Compound  System  Theory  Remark  Result
non-crystalline SiO2 with 4.1 surface OH groups per square nanometer  reaction [C8H17O3P]H* + MoCl5 → [C8H17O3P]MoCl4* + HCl at a full inhibitor layer of octylphosphonic acid (bound by OctPO3H2 + OH* → PC8H18O3* + H2O; 4.1 per nm²), in-plane cell area 1.45 nm², pressure of the gas 10 Pa  transition-state theory on rev-vdW-DF2//r²SCAN+rVV10  not checked against measurements; a higher saddle may lie on the way; no saddle was found; one patch of a glass that a learned potential made; the products lie above the transition state; the slab has a lower form; with estimated vibrations  log10 of the reaction probability per impingement at T = 400 °C -13.2
bare Mo(110)  reaction MoCl5 → MoCl4* + Cl* at a full inhibitor layer of pinacolborane (bound by HBpin → BC6H12O2* + ½ H2; 2.6 per nm²), less one molecule per cell,, 1.54 nm² cell, gas at 10 Pa  transition-state theory on optB88-vdW//r²SCAN+rVV10  not checked against measurements; an upper limit; with estimated vibrations  log10 of the reaction probability per impingement at T = 400 °C 0.0
non-crystalline HfO2 with 6.7 surface OH groups per square nanometer  reaction O-H* + Hf(NMe2)4 → O-Hf(NMe2)3* + HNMe2 (Hf(NMe2)4 = tetrakis(dimethylamido)hafnium) at a full inhibitor layer of 1,2-ethanedithiol (bound by ethanedithiol + OH* → C2H5S2* + H2O; 3.3 per nm²), less one molecule per cell,, in-plane cell area 1.19 nm², pressure of the gas 10 Pa  transition-state theory on ωB97M-V//r²SCAN+rVV10  not checked against measurements; from a constrained structure, not a true saddle; one patch of a glass that a learned potential made; with estimated vibrations  log10 of the reaction probability per impingement at T = 250 °C 0.0
bare Cu(111)  reaction [C6H5FN]* + HfCl4 → Cl* + [C6H5FN]HfCl3 at a full inhibitor layer of FC6H4NH2 (bound by FC6H4NH2 → C6H5NF* + ½ H2; 5.4 per nm²), 1.48 nm² cell, gas at 10 Pa  transition-state theory on optB88-vdW//r²SCAN+rVV10  not checked against measurements; a surface atom is drawn up, over an unknown barrier; no saddle was found; the products lie above the transition state; with estimated vibrations  log10 of the reaction probability per impingement at T = 250 °C -15.9